Calculated properties

With r²SCAN+rVV10, we obtain for DyBiSe3 (space group Pnma) an area-averaged γ of the equilibrium crystal shape (ECS) of 0.53 J m⁻², a proportion of the equilibrium particle surface occupied by the dominant facet type of 36 %, a flatness of the Wulff polyhedron of 1.21, an elongation of the equilibrium crystal habit of 1.3 and an E_f of a 5 nm nanoparticle of -1.186 eV per atom.

With r²SCAN, we obtain for FeNi4 (space group Cmmm) an area-averaged γ of the equilibrium crystal shape (ECS) of 2.36 J m⁻², a flatness of the Wulff polyhedron of 1.02, an elongation of the equilibrium crystal habit of 1, a sphericity of the Wulff shape of 0.93 and an E_f of a 5 nm nanoparticle of 0.102 eV per atom.

Calculations on alpha-sodium metavanadate (space group C2/c) (face: (1 0 1)) with r²SCAN yield an area-averaged γ of the equilibrium crystal shape (ECS) of 0.42 J m⁻², a proportion of the equilibrium particle surface occupied by the dominant facet type of 53 %, a flatness of the Wulff polyhedron of 1.01, an elongation of the equilibrium crystal habit of 1.57, a sphericity of the Wulff shape of 0.87 and an E_f of a 5 nm nanoparticle of -2.452 eV per atom.

With r²SCAN+rVV10, we obtain for thortveitite (Sc2Si2O7) (space group C2/m) an area-averaged γ of the equilibrium crystal shape (ECS) of 1.38 J m⁻², a proportion of the equilibrium particle surface occupied by the dominant facet type of 42 %, a flatness of the Wulff polyhedron of 1.3, an elongation of the equilibrium crystal habit of 1.091, a sphericity of the Wulff shape of 0.90 and an E_f of a 5 nm nanoparticle of -3.359 eV per atom.

With PBEsol, we obtain for CuIn3Sb2Te2 (space group P-4m2) an area-averaged γ of the equilibrium crystal shape (ECS) of 0.40 J m⁻², a proportion of the equilibrium particle surface occupied by the dominant facet type of 32 %, a flatness of the Wulff polyhedron of 1.37, an elongation of the equilibrium crystal habit of 1, a sphericity of the Wulff shape of 0.92 and an E_f of a 5 nm nanoparticle of -0.034 eV per atom.

Calculations on Ti5NbC3 (space group C2/m) with r²SCAN yield an area-averaged γ of the equilibrium crystal shape (ECS) of 2.09 J m⁻², a flatness of the Wulff polyhedron of 1.25, an elongation of the equilibrium crystal habit of 1.02, a sphericity of the Wulff shape of 0.87 and an E_f of a 5 nm nanoparticle of -0.449 eV per atom.

With r²SCAN, we obtain for Zr6CN2 (space group C2/m) an area-averaged γ of the equilibrium crystal shape (ECS) of 1.884 J m⁻², a proportion of the equilibrium particle surface occupied by the dominant facet type of 46 %, a flatness of the Wulff polyhedron of 1.07, an elongation of the equilibrium crystal habit of 1.02, a sphericity of the Wulff shape of 0.89 and an E_f of a 5 nm nanoparticle of -0.864 eV per atom.

With r²SCAN, we obtain for ScZr4N4 (space group C2/m) an area-averaged γ of the equilibrium crystal shape (ECS) of 1.60 J m⁻², a proportion of the equilibrium particle surface occupied by the dominant facet type of 63 %, a flatness of the Wulff polyhedron of 1.012, an elongation of the equilibrium crystal habit of 1, a sphericity of the Wulff shape of 0.83 and an E_f of a 5 nm nanoparticle of -1.615 eV per atom.

Calculations on Mn2Ir (space group I4/mmm) (face: (0 0 1)) with r²SCAN yield an area-averaged γ of the equilibrium crystal shape (ECS) of 2.12 J m⁻², a flatness of the Wulff polyhedron of 1.35, an elongation of the equilibrium crystal habit of 1, a sphericity of the Wulff shape of 0.94, an E_f of a 5 nm nanoparticle of -0.149 eV per atom and a proportion of the equilibrium crystal habit covered by {001} faces of 20 %.

Calculations on Ce4Te3S4 (space group C2) with r²SCAN+rVV10 yield an area-averaged γ of the equilibrium crystal shape (ECS) of 0.665 J m⁻², a proportion of the equilibrium particle surface occupied by the dominant facet type of 28 %, a flatness of the Wulff polyhedron of 1.06, an elongation of the equilibrium crystal habit of 1.11, a sphericity of the Wulff shape of 0.93 and an E_f of a 5 nm nanoparticle of -1.839 eV per atom.

Calculations on Ag3TeS (space group P-3) with r²SCAN+rVV10 (remark: with most of the surface rearranged) yield an area-averaged γ of the equilibrium crystal shape (ECS) of 0.54 J m⁻², a flatness of the Wulff polyhedron of 1.069, an elongation of the equilibrium crystal habit of 1, a sphericity of the Wulff shape of 0.95 and an E_f of a 5 nm nanoparticle of 0.031 eV per atom.

With r²SCAN, we obtain for La3AlGe (space group Pmc2_1) an area-averaged γ of the equilibrium crystal shape (ECS) of 0.93 J m⁻², a proportion of the equilibrium particle surface occupied by the dominant facet type of 23 %, a flatness of the Wulff polyhedron of 1.006, an elongation of the equilibrium crystal habit of 1.01, a sphericity of the Wulff shape of 0.96 and an E_f of a 5 nm nanoparticle of -0.385 eV per atom.

Calculations on CaScBi (space group P4/nmm) with r²SCAN+rVV10 yield an area-averaged γ of the equilibrium crystal shape (ECS) of 0.71 J m⁻², a flatness of the Wulff polyhedron of 1.442, an elongation of the equilibrium crystal habit of 1, a sphericity of the Wulff shape of 0.88 and an E_f of a 5 nm nanoparticle of -0.625 eV per atom.

Calculations on Zr2Ni7 (space group C2/m) with r²SCAN yield an area-averaged γ of the equilibrium crystal shape (ECS) of 2.387 J m⁻², a proportion of the equilibrium particle surface occupied by the dominant facet type of 15 %, a flatness of the Wulff polyhedron of 1, an elongation of the equilibrium crystal habit of 1.05, a sphericity of the Wulff shape of 0.96 and an E_f of a 5 nm nanoparticle of -0.168 eV per atom.

Calculations on La2InSi2 (space group P4/mbm) with r²SCAN+rVV10 yield an area-averaged γ of the equilibrium crystal shape (ECS) of 1.07 J m⁻², a proportion of the equilibrium particle surface occupied by the dominant facet type of 36 %, a flatness of the Wulff polyhedron of 1, an elongation of the equilibrium crystal habit of 1.19, a sphericity of the Wulff shape of 0.94 and an E_f of a 5 nm nanoparticle of -0.553 eV per atom.

With PBEsol, we obtain for Zr4N3 (space group C2/m) an area-averaged γ of the equilibrium crystal shape (ECS) of 1.77 J m⁻², a proportion of the equilibrium particle surface occupied by the dominant facet type of 63.2 %, a flatness of the Wulff polyhedron of 1.03, an elongation of the equilibrium crystal habit of 1.01, a sphericity of the Wulff shape of 0.83 and an E_f of a 5 nm nanoparticle of -1.502 eV per atom.

With r²SCAN+U, we obtain for cobalt dioxide (space group Pnnm) an area-averaged γ of the equilibrium crystal shape (ECS) of 1.41 J m⁻² and a flatness of the Wulff polyhedron of 1.19.

With r²SCAN+rVV10, we obtain for Sc2GeTe4 (space group C2/m) an area-averaged γ of the equilibrium crystal shape (ECS) of 0.39 J m⁻², a proportion of the equilibrium particle surface occupied by the dominant facet type of 36 %, a flatness of the Wulff polyhedron of 1.369, an elongation of the equilibrium crystal habit of 1.34, a sphericity of the Wulff shape of 0.85 and an E_f of a 5 nm nanoparticle of -0.900 eV per atom.

With PBEsol, we obtain for TaMo5 (space group C2/m) an area-averaged γ of the equilibrium crystal shape (ECS) of 3.25 J m⁻², a proportion of the equilibrium particle surface occupied by the dominant facet type of 19 %, a flatness of the Wulff polyhedron of 1, an elongation of the equilibrium crystal habit of 1.01, a sphericity of the Wulff shape of 0.95 and an E_f of a 5 nm nanoparticle of 0.310 eV per atom.

Calculations on strontium hexafluorosilicate (space group R-3m) with r²SCAN yield an area-averaged γ of the equilibrium crystal shape (ECS) of 0.39 J m⁻², a proportion of the equilibrium particle surface occupied by the dominant facet type of 75 %, a flatness of the Wulff polyhedron of 1, an elongation of the equilibrium crystal habit of 1.94, a sphericity of the Wulff shape of 0.85 and an E_f of a 5 nm nanoparticle of -3.769 eV per atom.

Calculations on KZnSb (space group P4/nmm) with r²SCAN+rVV10 yield an area-averaged γ of the equilibrium crystal shape (ECS) of 0.34 J m⁻², a proportion of the equilibrium particle surface occupied by the dominant facet type of 45 %, a flatness of the Wulff polyhedron of 1.902, an elongation of the equilibrium crystal habit of 1, a sphericity of the Wulff shape of 0.85 and an E_f of a 5 nm nanoparticle of -0.376 eV per atom.

Calculations on Ta4BeAl (space group I422) with r²SCAN+rVV10 yield an area-averaged γ of the equilibrium crystal shape (ECS) of 3.04 J m⁻², a proportion of the equilibrium particle surface occupied by the dominant facet type of 39 %, a flatness of the Wulff polyhedron of 1, an elongation of the equilibrium crystal habit of 1, a sphericity of the Wulff shape of 0.97 and an E_f of a 5 nm nanoparticle of 0.189 eV per atom.

With r²SCAN+rVV10, we obtain for CaCuSn3 (space group I4mm) an area-averaged γ of the equilibrium crystal shape (ECS) of 0.611 J m⁻², a proportion of the equilibrium particle surface occupied by the dominant facet type of 47 %, a flatness of the Wulff polyhedron of 1, an elongation of the equilibrium crystal habit of 1.12, a sphericity of the Wulff shape of 0.96 and an E_f of a 5 nm nanoparticle of -0.141 eV per atom.

Calculations on titanium silicon carbide MAX phase with PBEsol yield an area-averaged γ of the equilibrium crystal shape (ECS) of 2.55 J m⁻², a proportion of the equilibrium particle surface occupied by the dominant facet type of 48.2 %, a flatness of the Wulff polyhedron of 1, an elongation of the equilibrium crystal habit of 1.31, a sphericity of the Wulff shape of 0.93 and an E_f of a 5 nm nanoparticle of -0.675 eV per atom.